The (101) surface of VMoTaO6 [P-421m] (8.3 Å film) was studied in WC (remark: doubtful: it includes the strain energy of another functional's geometry), where its surface formation energy equals 1.77 J/m². Within hybrid DFT (HSE06), Pd3Te2Se2 [Cm] is found to have an average volume per atom of 21.3 Å3/atom. Within DFT (r2SCAN), the (100) facet of Ir1 Pt1 Si2 Y1 [P4/nmm, #129] (10.2 Å thin film) is found to have a surface formation energy of 1.82 J/m². Within r²SCAN+D3(BJ), a neutral In-on-Ga antisite defect (In_Ga) (site 1 of 2) in ordered BaIn0.5Ga1.5 [Fmmm, #69] (vs. pure elements, 24 atoms/cell) is found to have a ΔEf of 0.07 eV.